First-principles data

[MACE-MPA-0 (machine-learned potential)] Nb2AlGa (space group F222): E − E(P2/c ordering) = -10.87 meV atom⁻¹
[SevenNet-0 (machine-learned potential)] Sr3HfTiO7 (space group I4mm), +2.25% biaxial strain in the (110) plane, other dimensions held: E_strain = 13.16 meV atom⁻¹, mean in-plane stress σ∥ (positive = tensile) = 6.268 GPa
[SCAN] Ca2BiI (space group P3m1, trigonal): formation energy = -1.3 eV per atom
[r2SCAN meta-GGA] MgCu2SiS2TeSe (space group P1, triclinic): total energy with respect to the Cm configuration with 67% unlike-atom pairs = 12.28 meV atom⁻¹
[TASK] Mg2HfBiO6 (space group R3, rhombohedral), +2.4% biaxial strain in (0001), no Poisson relaxation: DOS within ~0.2 eV of EF = 0.478 states/eV per atom
[TASK] W2Mo2SeTe7 (space group P3m1), +1% uniaxial strain along [1-100]: theoretical direct gap Eg,dir = 0.464 eV
[DFT-LDA] Heusler Co2MnGa: magnetization M = 1.0 Bohr magnetons per atom; vs experimental value: saturation moment per atom = 1.01 μB (L21, spontaneous magnetisation at 4.2 or 5 K)
[GGA-PBEsol] Ca2GdIn9 (space group I4/mmm): DOS within ~0.4 eV of EF = 0.588 states/eV per atom, degree of spin polarisation around EF = -18.47 %, largest local spin magnetic moment μ_spin = 6.803 μB
[EAM (force field)] WCu3 (space group Fm-3m, cubic), ε_biax = -2.4% in the (001) plane: E_strain = 2.045 meV atom⁻¹, mean in-plane stress σ∥ (positive = tensile) = -1.002 GPa
[HSE06 hybrid DFT] ordered Cd0.5Hg0.5S (space group R3m, rhombohedral), ε_biax = -0.75% in the (10-10) plane: average volume per atom = 26 Å³ per atom
[rVV10] C5H8Se3 (space group C2/c, monoclinic): average volume per atom = 13 Å³ per atom
[GGA-PBEsol] lithium arsenate (Li3AsO4) (space group P-43n, cubic), ε_biax = -3% in the (001) plane: me* = 0.59 m₀